At the rev-vdW-DF2 level, the SiC/Ru(0001) adsorption system shows a net Bader charge of the adsorbate of -0.35 e, a Δφ on adsorption at 1.02 nm² per adsorbate of -0.02 eV and an upper end of the adsorbate's harmonic vibrational spectrum of 689 cm-1.
According to RPBE, the junction with 4 monolayers of bcc Ta(110) between two fcc Al(111) electrodes (films in order from the bottom, supercell of 6/5/6 surface cells, strained ≤ 3.1% to match, close-packed rows of each film at 19° then 19° to those of the film below, lower and upper leads as twin variants) (remark: the same calculation in r2SCAN missed its lab check; an idealized interface) has a work of adhesion between the tantalum and the upper aluminum of 2.96 J/m^2.
According to scalar-relativistic LDA, an isolated pair of neutral Ir and Pb atoms (lowest electronic state found, relative to the separate atoms) (remark: not checked against measurements) has an interaction potential at an internuclear distance of 0.45 Å of 8196.7 eV, an interaction potential at an internuclear distance of 0.5 Å of 5690.8 eV, an interaction potential at an internuclear distance of 0.6 Å of 2970.3 eV, an interaction potential at an internuclear distance of 0.7 Å of 1667.0 eV, an interaction potential at an internuclear distance of 0.8 Å of 976.1 eV and an interaction potential at an internuclear distance of 0.9 Å of 591.4 eV.
At the LAK on r²SCAN geometries level, an O atom (bonded to 2 Ga and 1 Zn at 1.81 to 1.98 Å) in amorphous Ga-Zn-O with Ga:Zn = 5:1 (melt-quench model no. 1, without defects) (remark: such values missed their lab check; a learned potential made the glass) shows a NQCC C_Q for ¹⁷O of 4.30 MHz.
According to ωB97M-V//ωB97X-D3(BJ), the Al(CH3)2Cl···HCOOH precursor complex on the gas-phase protolysis pathway to Al(HCOO)(CH3)2 + HCl (spin multiplicity 1) (remark: not checked against measurements) has a 298 K enthalpy referenced to the isolated reactants of -111.6 kJ/mol.
According to PBE0-D3(BJ)//ωB97X-D3(BJ), gaseous PbCl2 (name: lead dichloride) (remark: not checked against measurements) has a first vertical ionization energy of 10.26 eV, an adiabatic ionisation potential (AIP) of 9.85 eV, a vertical first electron affinity of 1.52 eV, an adiabatic electron affinity (AEA) of 1.76 eV and an E(neutral) − E(anion) at the anion's equilibrium geometry of 1.93 eV.
At the r²SCAN level, an O atom (bonded to 2 In and 1 Ga; 2.68 Å from the defect) at an O vacancy holding one H (charge +1; as H on metal; the missing O was bonded to 1 In, 1 Ga and 1 Zn; nearest metals Ga at 2.0 Å, Zn at 2.0 Å, In at 2.5 Å, Zn at 3.2 Å and In at 3.4 Å) in amorphous InGaZnO4 (a-InGaZnO4) (remark: not checked against measurements; a learned potential made the glass; without the cell's charged background, about 0.2 eV higher per unit of positive charge; with the core hole its sign may differ) shows an initial-state ΔBE(O 1s) vs. the O mean in the defect-free film of 0.12 eV and a defect-induced initial-state shift in the O 1s binding energy of the same atom of 0.27 eV.
According to rev-vdW-DF2, HCO(a) → CH(a) + O(a) on the Ni(111) facet (remark: this method missed its lab check) has an ETS − EIS, with the adsorbed reactant as initial state of 0.95 eV.